[r2SCAN+rVV10] bare m-ZrO2(-111) surface, surface Zr atom (bonded to 6 O, and to O of the adsorbate; 1.4 Å below the adsorbate-free surface's top heavy atom) beside reacted SiMe3(OMe) (split into C3H9Si (on O) and CH3O (on Zr)), adsorbed at a surface density of 0.75 × 10¹⁴ per cm² (remark: other products may be lower): minimum bond distance r_min(Zr–O) = 2.04 angstrom, d_max(Zr–O) = 2.28 angstrom, Zr–O bond length to the adsorbate = 2.14 angstrom